Computed values

crystal, case, method, remark, "highest occupied electronic level measured from that of the polar Pca2_1 structure, with energies lined up at the anions [eV]", conduction band minimum relative to that of the polar Pca21 phase (aligned at the anions) [eV]
tetragonal (P42/nmc) ZrO2 with Ba on 3.12% of the cation sites and Nb on 6.25% of the cation sites, "stress-free, one quasi-random Zr29Nb2BaO64 cell", HSE06 on r2SCAN+rVV10 geometries, not checked against measurements, -0.23, 0.17
"Pbca ZrO₂ with 6.25% Al on the cation sublattice, charge-compensating vacancies on 1.56% of O sites and plane-by-plane dopant filling of adjacent cation planes perpendicular to the polar phase's c axis", "stress-free, Zr30Al2O63 cell", HSE06 on r2SCAN+rVV10 geometries, not checked against measurements, -0.06, -0.17
monoclinic (P21/c) HfO2 with La on 3.12% of the cation sites and V on 3.12% of the cation sites, "stress-free, one quasi-random Hf30LaVO64 cell", HSE06 on r2SCAN+rVV10 geometries, not checked against measurements, -0.06, -0.19
"Ca-doped monoclinic ZrO₂ (P21/c) with 3.12% of cation sites doped, charge-compensating O vacancies on 1.56% of O sites and uncompensated O vacancies on a further 3.12%", "stress-free, one quasi-random Zr31CaO61 cell", HSE06 on r2SCAN+rVV10 geometries, not checked against measurements, 0.86, -0.07